{"compound": "conversion of the ring species cyclo[C(CH2CH2)CHCHCHCH]* to cyclo[C(CHCH2)CHCHCHCH]* with release of H* onto Mo(110)", "method": "optB88-vdW//rev-vdW-DF2", "remark": "the same calculation in rev-vdW-DF2 missed its lab check", "activation energy from the adsorbed reactant [eV]": 0.26}
{"compound": "decomposition of surface-bound SiF3 to surface-bound SiF2 and fluorine adatom on Rh(211)", "method": "rev-vdW-DF2", "remark": "this method missed its lab check", "activation energy from the adsorbed reactant [eV]": 0.76}
{"compound": "decomposition of surface-bound CH3CH2NHCH3 to surface-bound CH3CHNHCH3 and hydrogen adatom on Ru(0001)", "method": "RPBE//rev-vdW-DF2", "activation energy from the adsorbed reactant [eV]": 0.67, "transition-state energy relative to the gas-phase reactant [eV]": 0.42}
{"compound": "the reaction Ir(MeCp)(cod)* → Ir(cod)* + (MeCp)* on Ir(111)", "system": "cod: 1,5-cyclooctadiene", "method": "RPBE//rev-vdW-DF2", "remark": "the saddle is mainly another motion than the bond's breaking; the reactant is unbound in this method, so this means little", "activation energy from the adsorbed reactant [eV]": 1.23}
{"compound": "the reaction NH3* → NH2* + H* on N/Ti-terminated TiN(100)", "method": "r²SCAN+rVV10//rev-vdW-DF2", "remark": "the same calculation in rev-vdW-DF2 missed its lab check", "activation energy from the adsorbed reactant [eV]": 1.03, "transition-state energy relative to the gas-phase reactant [eV]": 0.09}
{"compound": "reaction Mo((CH3)3CN)(N(CH3)2)* → Mo(N(CH3)2)* + (CH3)3CN* on Si-terminated tetragonal MoSi2(112)", "method": "RPBE//rev-vdW-DF2", "remark": "an earlier saddle may be higher; the saddle is mainly another motion than the bond's breaking", "activation energy from the adsorbed reactant [eV]": 1.54}